Simulation summary

WNi3 [P63/mmc], (0001) surface, 8.4 Å film; TM; WF: 5.2 eV
(110)-oriented InSb-IV surface [Cmcm], thickness t = 13.0 Å; HSE; WF: 4.5 eV; vs experimental value: InSb (F-43m): work function = 4.75 eV (single crystal, (110) face, n-type)
Ru2AlSi [P4/mmm], (110) surface, 8.3 Å film; r²SCAN; WF: 4.8 eV
(110)-oriented cubic ZnInSn surface [F-43m], thickness t = 18.6 Å; GGA-PBEsol; WF: 4.2 eV
(110)-oriented orthorhombic Ru4Ni surface [Immm], thickness t = 8.6 Å; DFT-LDA; WF: 5.4 eV
TaMo8 [I4/mmm], (110) surface, 6.7 Å film; GGA-PBEsol; WF: 4.8 eV
(001)-oriented monoclinic Ti2Fe3Pt4 surface [C2/m], thickness t = 15.3 Å; GGA-PBEsol; WF: 4.4 eV
V, film, in (111) orientation,, ca. 8 Å thick; HSE; WF: 3.9 eV
(100)-oriented orthorhombic TaIr surface [Pmma], thickness t = 13.7 Å; r²SCAN; WF: 4.4 eV
Ca2Y2Au3 [R-3m], (10-11) surface, 8.5 Å film; r²SCAN; WF: 2.9 eV
(10-10)-oriented trigonal Pd2Ag7 surface [P-31m], thickness t = 17.0 Å; r²SCAN; WF: 4.2 eV
(100)-oriented monoclinic Cu5Ge surface [C2/m], thickness t = 15.3 Å; HSE12s; WF: 4.0 eV
CaMg2Zn9 [C2/m], (100) surface, 12.7 Å film; HSE; WF: 4.2 eV
BaPdGa, (110) film, about 10 Å thick (on the ordered crystal's own axes), with Ca for the outermost Ba; GGA-PBEsol; WF: 2.8 eV
MgSc2Hf [R-3m], (10-10) surface, 5.5 Å film; DFT-LDA; WF: 3.0 eV
CaAlF6 [Fm-3m], (001) surface, 8.1 Å film; r²SCAN; WF: 9.9 eV
(110)-oriented cubic MgPtAgGa surface [F-43m], thickness t = 11.1 Å; r2SCAN+SOC; WF: 4.4 eV
(11-20)-oriented rhombohedral TiCoAl2 surface [R3m], thickness t = 7.1 Å; r²SCAN; WF: 3.8 eV
(10-11)-oriented trigonal RuIr2Si2 surface [P-3m1], thickness t = 11.4 Å; GGA-PBEsol; WF: 4.8 eV
(110)-oriented cubic Ti2CoCu surface [Fm-3m], thickness t = 4.2 Å; GGA-PBEsol; WF: 4.0 eV
(110)-oriented orthorhombic NiO2F surface [C2221], thickness t = 4.0 Å; r²SCAN; WF: 5.8 eV
(110)-oriented tetragonal PdAuSn surface [I4mm], thickness t = 15.0 Å; HSE; WF: 4.7 eV
Au3Sb2, film, in (0001) orientation,, thickness ≈ 8 Å, Ni substituted for the outermost Au; v2-sregTM; WF: 4.4 eV
(0001)-oriented hexagonal PuCl3 surface [P63/m], thickness t = 8.3 Å; LDA+U (remark: doubtful); WF: 6.2 eV
(110)-oriented tetragonal Zr5Mo surface [P4/mmm], thickness t = 9.3 Å; GGA-PBEsol; WF: 4.2 eV
FePt4 [I4/m], (110) surface, 4.3 Å film; HSE; WF: 5.5 eV
(010)-oriented orthorhombic Fe2Pd6Cu surface [Fmmm], thickness t = 10.9 Å; r²SCAN; WF: 4.7 eV
MgYHgTl [F-43m], (110) surface, 7.6 Å film; GGA-PBEsol; WF: 3.9 eV
(100)-oriented C49 ZrSi2 surface, thickness t = 5.5 Å; r²SCAN; WF: 4.4 eV; vs experimental value: ZrSi2 (Cmcm): work function = 3.9 eV (approximate mid-value of reported values)
ZrAgAl, film, in (001) orientation,, ~11 Å thick, indexed on the ordered crystal's axes, outermost Ag replaced by Cu; GGA-PBEsol; WF: 3.9 eV
ZrSnSe4, Ga substituting for Sn in a sheet, 16.7% Ga; GGA-PBEsol; WF: 5.9 eV
(100)-oriented tetragonal Ti2Co2Al surface [P4/mbm], thickness t = 10.1 Å; GGA-PBEsol; WF: 3.7 eV